DFT results

## Co$_{3}$NiCu$_{4}$ (C2), -1% biaxial strain in the (100) plane
GGA-PBEsol results
density of states within about 0.2 eV of the Fermi energy: 1.033 states/eV per atom
spin polarization near the Fermi level: -67.96 %
largest local spin magnetic moment μ$_{spin}$: 1.555 μB
strain energy: 2.929 meV atom⁻¹
mean in-plane stress σ$_{∥}$ (positive = tensile): -4.285 GPa

## LaFeAl$_{2}$O$_{6}$ (Fm$\bar{3}$m)
GGA-PBEsol results
remark: not the ground state; doubtful
density of states within about 0.2 eV of the Fermi energy: 0.293 states/eV per atom
spin polarization near the Fermi level: -61.84 %

## Sr$_{2}$CrMoO$_{6}$ (Fm$\bar{3}$m)
r²SCAN results
density of states within about 0.2 eV of the Fermi energy: 0.225 states/eV per atom
spin polarization near the Fermi level: -100 %

## NbTa3 (Cmmm)
DFT-LDA results
density of states within about 0.2 eV of the Fermi energy: 1.476 states/eV per atom
mean Fermi velocity ⟨v$_{F}$⟩: 4.443 10⁵ m/s

## MgW$_{2}$ (Fd$\bar{3}$m)
PW91 results
density of states within about 0.2 eV of the Fermi energy: 1.025 states/eV per atom
Voigt–Reuss–Hill shear modulus: 66.92 GPa
Hill Young's modulus E$_{H}$: 177.7 GPa
single-crystal elastic constant C11: 236.3 GPa
single-crystal elastic constant C12: 139.1 GPa
single-crystal elastic constant C44: 82.91 GPa

## TiPtSiGe (Pmc2$_{1}$), +3% biaxial strain in the (001) plane
LAK results
density of states within about 0.2 eV of the Fermi energy: 0.496 states/eV per atom
strain energy: 15.44 meV atom⁻¹
mean in-plane stress σ$_{∥}$ (positive = tensile): 4.923 GPa

## LiAg$_{2}$Sb (Fm$\bar{3}$m)
r²SCAN+D3(BJ) results
density of states within about 0.2 eV of the Fermi energy: 0.090 states/eV per atom

## AgCuIn (P3m1)
r²SCAN results
density of states within about 0.2 eV of the Fermi energy: 0.211 states/eV per atom

## PdAuSn2 (P-3m1), +2% uniaxial strain along [0001], other dimensions held
GGA-PBEsol results
density of states within about 0.2 eV of the Fermi energy: 0.338 states/eV per atom
mean Fermi velocity ⟨v$_{F}$⟩: 9.811 10⁵ m/s
strain energy: 3.910 meV atom⁻¹
σ (uniaxial, tension positive): 3.109 GPa

## ZrS (P4/nmm), -1% biaxial strain in the (100) plane
GGA-PBE results
density of states within about 0.2 eV of the Fermi energy: 0.615 states/eV per atom
mean Fermi velocity ⟨v$_{F}$⟩: 5.325 10⁵ m/s
strain energy: 1.692 meV atom⁻¹
mean in-plane stress σ$_{∥}$ (positive = tensile): -1.373 GPa

## SrPd2As2 (I4/mmm)
revPBE results
density of states within about 0.2 eV of the Fermi energy: 0.417 states/eV per atom

## MoReS$_{4}$ (P$\bar{6}$m2)
vdW-DF-cx results
density of states within about 0.2 eV of the Fermi energy: 0.615 states/eV per atom
spin polarization near the Fermi level: 19.52 %
largest local spin magnetic moment μ$_{spin}$: 0.355 μB